Calculated properties

| Crystal | Space group | Case | Functional | Remark | Result |
|---|---|---|---|---|---|
| adsorbed layer of NH2 on Al-terminated Al3Ti(110) | - | 1.4 nm² cell | rev-vdW-DF2 | - | φ (coverage 5.7 nm⁻²) 2.45 eV |
| gallium-doped tetragonal Hf0.5Zr0.5O2 (space group P42/nmc) with Ga on 12.5% of its cation sites and compensating vacancies on 3.12% of its O sites | - | clamped to the polar phase's (001) plane at 0% biaxial strain, in its own lowest orientation, one quasi-random Hf14Zr14Ga4O62 cell | r²SCAN+rVV10 | not checked against measurements; the tetragonal cell is distorted, and is tetragonal only on average | short lattice constant of the pseudocubic cell 5.015 angstrom; bpc (apc ≤ bpc ≤ cpc) 5.052 angstrom; long-axis lattice parameter of the pseudocubic cell 5.251 angstrom |
| a 2-atom Mo cluster on Si0.5Ge0.5(100)-(2×1), with one H on each dimer atom | - | lowest form found, including any reaction with the surface | HSE06+D3(BJ)//r²SCAN+rVV10 | the same calculation in r2SCAN+rVV10 missed its lab check; it reacts with the surface, and a lower structure may well be missing; the program warned about an electronic state | binding energy per atom relative to free atoms (positive = bound) 3.42 eV |
| SiH2N(C(CH3)(NCH3))(CH3)* on CoSi(100) (Co/Si termination) | - | - | optB88-vdW//rev-vdW-DF2 | the same calculation in rev-vdW-DF2 missed its lab check | formation energy relative to CH4(g), NH3(g), SiH4(g) and H2(g) 1.52 eV |
| amorphous multicomponent oxide with In, Ga and Zn cations in a mole ratio of 4:1:1 | - | In atom (bonded to 5 O; 3.47 Å from the defect) at interstitial H (charge +1; as a hydroxyl; nearest metals Ga at 2.4 Å, In at 2.6 Å, In at 2.6 Å, In at 2.9 Å and Ga at 3.2 Å) | HSE06 on r²SCAN geometries | such values missed their lab check, which had only other elements; a learned potential made the glass | ¹¹⁵In quadrupole coupling C_Q (eQV_zz/h) 55 MHz |
| gaseous TiCpCl⁺ | - | doublet, cation of: chloro(cyclopentadienyl)titanium | ωB97X-D3(BJ) | - | Hirshfeld charge of the titanium atom 0.76 e; Hirshfeld charge of the cyclopentadienyl ligand 0.35 e; Hirshfeld charge of the chlorine atom -0.11 e; Hirshfeld spin population ρ_spin(Ti) 0.97; Hirshfeld ρ_spin(Cp) 0.04; Hirshfeld spin population ρ_spin(Cl) -0.01 |
| cubic CoAl | No. 221 | freestanding 0.41 nm (111) film, 5 atomic layers, both faces Al-terminated | r²SCAN on rescaled PBEsol geometries | - | DOS at EF 1.67 states/(eV atom) |
| MoF6 adsorbed on the silicon-terminated (112) face of tetragonal MoSi2 already covered with 9.7 fluorine atoms per square nanometer | - | 1.24 nm² cell | rev-vdW-DF2 | the surface itself rearranges; the layer rearranges into a higher form than its reference, and a lower one may exist; an adsorbed state may be short-lived; may include a further rebuilding of the surface | sum of net atomic Bader charges over the adsorbate -1.19 e; Δφ on adsorption 0.22 eV; largest harmonic frequency of the adsorbed species 708 cm-1 |
| step Al(CH3CH(CH2)CH3)(CH2CHCH2)* → Al(CH2CHCH2)* + CH3CH(CH2)CH3* on the Al/Ir-terminated IrAl(110) surface | - | - | r²SCAN+rVV10//rev-vdW-DF2 | this method puts whole depositions too far uphill | energy change of the surface reaction, each species adsorbed on its own 0.35 eV |
| Nb(110) + 3.3 Cl nm⁻² (terrace) | - | etch step *NbO + *Cl → NbOCl(g) (the Nb is an adatom, and takes Cl from the terrace), 1.23 nm² cell | r²SCAN+rVV10 | - | ZPE(TS) − ZPE(IS) -0.01 eV |
| Ge:Bi (Fd-3m, 3.12 at.% substitutional, N_Bi = 1.4×10²¹ cm⁻³) | - | periodic array of neutral dopants, at the undoped r2SCAN lattice, no spin-orbit coupling, conduction band edge taken at L | DFT (r2SCAN) | the same calculation in HSE06 missed its lab check; the sampled k-points may miss some valleys | optical m* for n-type carriers 0.201 mₑ; unscreened Drude plasma energy 3.06 eV |
| O-deficient, Gd-doped monoclinic ZrO2 (P21/c), 6.25% of cation sites holding Gd and 1.56% of O sites empty for charge neutrality | - | clamped to the polar phase's (001) plane at +1% biaxial strain, in its own lowest orientation, one quasi-random Zr30Gd2O63 cell | DFT (r2SCAN) | not checked against measurements | average low-frequency dielectric constant at constant strain 20.6; static relative permittivity perpendicular to the film plane, strain held fixed, long axis along the normal and twofold axis lying in the plane 17.4; direction-averaged optical permittivity 4.79; smallest principal static relative permittivity, strain-clamped 17.1; middle principal static relative permittivity at fixed strain 22.0; largest eigenvalue of the static dielectric tensor at fixed strain 22.6 |